Calculated properties

compound  space group  case  method  remark  result
SnRuMg₂  No. 194  (11-20) surface plane, 9.1 Å thin film  r²SCAN+SOC  -  density of states within about 0.2 eV of the Fermi level 0.439 states/eV per atom
ZnAuPdMg  No. 216  (110) surface plane, 6.6 Å thin film  rMS-RPBEl  -  density of states within about 0.2 eV of the Fermi level 0.389 states/eV per atom
Al₂Rh₆B  No. 225  (111) surface plane, 9.0 Å thin film  GGA-PBEsol  doubtful  density of states within about 0.2 eV of the Fermi level 0.697 states/eV per atom
CuZnTe2  P3m1  (11-20) surface, 4.1 Å film  PBEsol+D3(BJ)  -  density of states within about 0.2 eV of the Fermi level 0.512 states/eV per atom
CuAuSr₂  No. 11  -  HSEsol+SOC  -  density of states within about 0.2 eV of the Fermi level 0.476 states/eV per atom
Al₅RhIr₄  No. 123  -  r2SCAN meta-GGA  -  density of states within about 0.2 eV of the Fermi level 0.211 states/eV per atom
CuPdBa₂P₂  No. 187  (11-20) surface plane, 6.2 Å thin film  HSE06 hybrid DFT  -  density of states within about 0.2 eV of the Fermi level 0.185 states/eV per atom
AgMo₆  No. 69  -  r2SCAN meta-GGA  -  density of states within about 0.2 eV of the Fermi level 0.581 states/eV per atom
IrTa  No. 141  (101) surface plane, 10.6 Å thin film  GGA-PBEsol  -  density of states within about 0.2 eV of the Fermi level 0.887 states/eV per atom
Al₂FeMn  No. 63  (110) surface plane, 12.2 Å thin film  GGA-PBEsol  -  density of states within about 0.2 eV of the Fermi level 0.791 states/eV per atom; spin polarisation near the Fermi level -43.01 %; largest spin moment on one atom 2.830 μB
RuRh8  I4/mmm  -  r2SCAN meta-GGA  -  density of states within about 0.2 eV of the Fermi level 1.067 states/eV per atom
GaIn₂Zr  No. 139  (100) surface plane, 4.1 Å thin film  GGA-PBEsol  doubtful  density of states within about 0.2 eV of the Fermi level 0.916 states/eV per atom
Pd₂TiSc  No. 123  -  GGA-PBEsol  -  density of states within about 0.2 eV of the Fermi level 1.143 states/eV per atom; mean Fermi velocity 3.293 10⁵ m/s; elastic constant C11 131.3 GPa; elastic constant C12 142.5 GPa; elastic constant C13 126.7 GPa; elastic constant C33 145.1 GPa
RhNb₄Ta₃  -  (110)-oriented film, t ≈ 9 Å, outermost Nb atoms replaced with Mo  HSE06 hybrid DFT  -  density of states within about 0.2 eV of the Fermi level 0.713 states/eV per atom
Ba4PtP  C2/c  (001) surface, 12.7 Å film  GGA-PBEsol  -  density of states within about 0.2 eV of the Fermi level 0.951 states/eV per atom
AlAu₈  No. 12  (100) surface plane, 17.6 Å thin film  GGA-PBEsol  -  density of states within about 0.2 eV of the Fermi level 0.309 states/eV per atom